Computed values

NO/Si(100)-(2×1)-H (one H bonded to each dimer atom), coverage 0.85 per nm², reacted: its N on 2 Si, inserted into a surface bond, and in the surface 1 Si-Si bond opened / r2SCAN+rVV10 (remark: not checked against measurements; other products may be lower) / E_ads for reactive adsorption from the gas phase (negative if exothermic) -1.43 eV
Cl2 adsorbed on amorphous SiO2 with 4.1 Si-CH3 per nm², coverage 0.69 per nm², reacted: split into CH3Cl (with CH3 from the surface, unbound) and Cl (on Si), 1 Cl-Cl bond opened / HSE06-D3//r2SCAN+rVV10 (remark: not checked against measurements; one small patch, and a learned potential made the glass; other products may be lower) / E_ads for reactive adsorption from the gas phase (negative if exothermic) -3.64 eV